Calculated properties

| compound | space group | system | functional | E_vac − E_F [eV] |
|---|---|---|---|---|
| MgSc2O | R3m | (11-20) surface, 8.0 Å film | LDA | 3.28 |